zinc-blende CdS (F4̄3m, #216) was studied in Stillinger-Weber (force field), where its longitudinal acoustic velocity (polycrystalline average) equals 4.913 km/s, its aggregate shear-wave velocity VS equals 2.937 km/s and its Debye temperature ΘD from the average sound velocity equals 331.6 K. In the lab, CdS (P63mc) shows a longitudinal speed of sound of 4.25 km/s (single crystal, low temperature, resonant Brillouin scattering) and a Debye temperature of 219 K. In the lab, CdS (hexagonal, class 6mm, P63mc) shows a transverse speed of sound of 1800 m/s (piezoelectrically stiffened shear mode v4D).
Within PET-OMat-S (machine-learned potential), HfMnCoGe (F4̄3m, #216) is found to have a longitudinal acoustic velocity (polycrystalline average) of 5.368 km/s, an aggregate shear-wave velocity VS of 2.885 km/s and a Debye temperature ΘD from the average sound velocity of 402.6 K.
VWMoRu (F4̄3m, #216) was studied in PET-OMAD-S (machine-learned potential), where its longitudinal acoustic velocity (polycrystalline average) equals 5.695 km/s, its aggregate shear-wave velocity VS equals 2.905 km/s and its Debye temperature ΘD from the average sound velocity equals 398.6 K.
SrCaAuAs (F4̄3m, #216) was studied in MACE-MPA-0 (machine-learned potential), where its longitudinal acoustic velocity (polycrystalline average) equals 3.174 km/s, its aggregate shear-wave velocity VS equals 1.689 km/s and its Debye temperature ΘD from the average sound velocity equals 189.2 K.
FeGa₂ (Pmmm, #47) was studied in DFT-r2SCAN, where its longitudinal acoustic velocity (polycrystalline average) equals 5.254 km/s, its aggregate shear-wave velocity VS equals 3.008 km/s and its Debye temperature ΘD from the average sound velocity equals 399.1 K.
NbRh7 (Fm-3m) was studied in GFN1-xTB (tight binding), where its longitudinal acoustic velocity (polycrystalline average) equals 5.620 km/s, its aggregate shear-wave velocity VS equals 3.259 km/s and its Debye temperature ΘD from the average sound velocity equals 446.3 K.
BaSr2CaSe4 (Cmmm) was studied in DFT-PBEsol, where its longitudinal acoustic velocity (polycrystalline average) equals 4.214 km/s, its aggregate shear-wave velocity VS equals 2.449 km/s and its Debye temperature ΘD from the average sound velocity equals 260.8 K.
Within DFT-PBEsol, Ta₂FeCoPd₄ (Cmmm, #65) is found to have a longitudinal acoustic velocity (polycrystalline average) of 5.271 km/s, an aggregate shear-wave velocity VS of 2.787 km/s and a Debye temperature ΘD from the average sound velocity of 383.9 K.
Within PET-OMat-S (machine-learned potential), Pt6CuSb (Fm-3m) is found to have a longitudinal acoustic velocity (polycrystalline average) of 3.798 km/s, an aggregate shear-wave velocity VS of 1.568 km/s and a Debye temperature ΘD from the average sound velocity of 210.4 K.
Within PET-OMat-S (machine-learned potential), Sr2Sn (Fm-3m) is found to have a longitudinal acoustic velocity (polycrystalline average) of 3.552 km/s, an aggregate shear-wave velocity VS of 2.162 km/s and a Debye temperature ΘD from the average sound velocity of 202.7 K.
Within DFT-PBEsol, Hf₅Zr₃S₄ (Cm, #8) is found to have a longitudinal acoustic velocity (polycrystalline average) of 4.742 km/s, an aggregate shear-wave velocity VS of 2.402 km/s and a Debye temperature ΘD from the average sound velocity of 299.8 K.
Within DFT-PBEsol, InGaAl2Sb2As2 (Cm) is found to have a longitudinal acoustic velocity (polycrystalline average) of 4.489 km/s, an aggregate shear-wave velocity VS of 2.508 km/s and a Debye temperature ΘD from the average sound velocity of 277.3 K.